First-principles data

According to scattering in proportion to the density of states in r²SCAN with spin-orbit coupling, KInSb3P (space group Pnma) (temperature: 300, doping: 19) has a thermopower at n = 10¹⁹ cm⁻³ and T = 300 K with a scattering rate proportional to the density of states of -227 μV/K and a thermoelectric power for 10¹⁹ holes/cm³ at 300 K in the DOS scattering model of 140 μV/K.
At the Boltzmann transport with scattering in proportion to the density of states (r²SCAN's bands fitted to HSE06's, with spin-orbit coupling) level, MgCd3Sb8 (space group C222) (temperature: 300, bands: hse06, doping: 19) shows a thermopower at n = 10¹⁹ cm⁻³ and T = 300 K with a scattering rate proportional to the density of states of -72 μV/K and a thermoelectric power for 10¹⁹ holes/cm³ at 300 K in the DOS scattering model of 103 μV/K.
At the Boltzmann transport with scattering in proportion to the density of states (r²SCAN's bands fitted to HSE06's, with spin-orbit coupling) level, CuCdAuSiTe4 (space group I-4) (temperature: 300, bands: hse06, doping: 19) shows a thermopower at n = 10¹⁹ cm⁻³ and T = 300 K with a scattering rate proportional to the density of states of -15 μV/K and a thermoelectric power for 10¹⁹ holes/cm³ at 300 K in the DOS scattering model of 110 μV/K.
At the Boltzmann transport with scattering in proportion to the density of states (r²SCAN's bands fitted to HSE06's, with spin-orbit coupling) level, InGa12AlN14 (space group Pmm2) (temperature: 300, bands: hse06, doping: 19) shows a thermopower at n = 10¹⁹ cm⁻³ and T = 300 K with a scattering rate proportional to the density of states of -82 μV/K and a thermoelectric power for 10¹⁹ holes/cm³ at 300 K in the DOS scattering model of 250 μV/K.
According to Boltzmann transport with scattering in proportion to the density of states (r²SCAN's bands fitted to HSE06's, with spin-orbit coupling), PtGeTe (space group Pca2_1) (temperature: 300, bands: hse06, doping: 19) has a thermopower at n = 10¹⁹ cm⁻³ and T = 300 K with a scattering rate proportional to the density of states of -136 μV/K and a thermoelectric power for 10¹⁹ holes/cm³ at 300 K in the DOS scattering model of 130 μV/K.